First-principles data

crystal, system, functional, remark, result
amorphous SiO2 with 4.1 OH per nm², "reaction C11H19O2* + H* → Hthd at a full inhibitor layer of 2,2,6,6-tetramethyl-3,5-heptanedione (enol) (bound by Hthd + OH* → C11H19O2* + H2O; 1.4 per nm²), 1.45 nm² cell", optB88-vdW//r2SCAN+rVV10, r2SCAN+rVV10 missed its lab check on layers' densities and losses; one patch of a glass that a learned potential made; the reference surface relaxed to a lower form; the slab has a lower form, activation barrier 2.26 eV; reaction energy (to the adsorbed products) 2.09 eV; reaction energy (to the separated products) 3.61 eV; desorption energy of the gaseous product 1.52 eV
isolated neutral Si–P atom pair, lowest electronic state found, scalar-relativistic r2SCAN, -, highest occupied orbital energy (0.4 Å apart) -7.29 eV; highest occupied orbital energy (0.45 Å apart) -5.36 eV; highest occupied orbital energy (0.5 Å apart) -5.22 eV; highest occupied orbital energy (0.6 Å apart) -4.83 eV; highest occupied orbital energy (0.7 Å apart) -4.37 eV; highest occupied orbital energy (0.8 Å apart) -3.99 eV